Simulation summary

1. monoclinic (P21/c) ZrO2 where Sc occupies 6.25% of the cation sites and H occupies 3.12% of the anion sites, no applied stress, one SQS realization with cell contents Zr30Sc2O62H2: r2SCAN+rVV10 unit-cell angle β 99.4 degrees, cell volume normalized per cation site 34.99 Å^3
2. holmium-doped ZrO2, monoclinic P21/c polymorph, 6.25% cation-site substitution, 1.56% of O sites vacant as compensation, no applied stress, one SQS realization with cell contents Zr30Ho2O63: r2SCAN+rVV10 unit-cell angle β 99.2 degrees, cell volume normalized per cation site 35.52 Å^3
3. monoclinic (P21/c) HfO2 with Si on 3.12% of the cation sites and Ce on 3.12% of the cation sites, stress-free, one quasi-random Hf30SiCeO64 cell: r2SCAN+rVV10 unit-cell angle β 99.2 degrees, cell volume normalized per cation site 34.47 Å^3
4. monoclinic (P21/c) ZrO2 with Al on 12.5% of the cation sites and compensating vacancies on 3.12% of the O sites, with the dopants filling adjacent cation planes in turn, normal to the polar phase's c axis, stress-free, Zr28Al4O62 cell: r2SCAN+rVV10 (remark: the monoclinic phase is strongly distorted) unit-cell angle β 99.5 degrees, cell volume normalized per cation site 34.45 Å^3
5. P21/c monoclinic phase of ZrO2 with Ba dopants on 6.25% of cation sites and Nb co-dopants on 12.5%, no applied stress, one SQS realization with cell contents Zr26Nb4Ba2O64: r2SCAN+rVV10 unit-cell angle β 98.4 degrees, cell volume normalized per cation site 35.61 Å^3